β-Si3N4(0001) with NH2 and NH coverages of 6.0 and 6.0 nm⁻², loss peak (mostly the antisymmetric N-H stretch of weakly hydrogen-bonded NH2 bonded to Si) in the infrared difference spectrum (after less before, reacting groups only, field normal to the surface, 20 cm-1 line width) of the step N-H* + SiH3(NiPr2) → N-SiH3* + HNiPr2, 1.5 nm² cell by r2SCAN+rVV10 (remark: such values missed their lab check in r2SCAN+rVV10; the product may have lower forms) -> harmonic vibrational wavenumber ν̃ 3601 1/cm
atomic H adsorbed on Mo(110) precovered with 4.6 H per nm², 1.75 nm² cell by rev-vdW-DF2 (remark: this method missed its lab check on clean surfaces; the clean surface's cell may differ in width) -> change in adsorption energy relative to the clean surface (positive = weaker binding) -0.03 eV